CH2CC on Mo(110) | rev-vdW-DF2 (remark: this method missed its lab check) | E_f (vs. CH4(g), H2(g)) 2.33 eV
Ru(CH3C(O)CHC(CH2)O)(acac) adsorbed on Ru(10-11), acac: acetylacetonate | r2SCAN+rVV10//rev-vdW-DF2 (remark: the same calculation in rev-vdW-DF2 missed its lab check) | formation energy ΔE_f with respect to solid ruthenium and gaseous CH4, H2O and H2 8.24 eV
Si2 on Rh(111) | RPBE//rev-vdW-DF2 (remark: the same calculation in rev-vdW-DF2 missed its lab check; an adsorbate's atoms are at most weakly bonded to each other; some starts fell apart, so it may be short-lived) | E_f (vs. SiH4(g), H2(g)) -2.07 eV
N_O in a-InGaZnO4 (cooling rate 270 K/ps), O site originally coordinated by two Zn (2.00, 2.00 Å), In (2.09 Å) and Ga (2.26 Å), E_F at the CBM, referenced to ½N2 and ½O2 | HISS (remark: a learned potential made the glass; not checked against measurements, and a related check on crystals missed; one site in one model; includes a lasting rearrangement of the glass) | ΔE_f (charge +1) 5.26 eV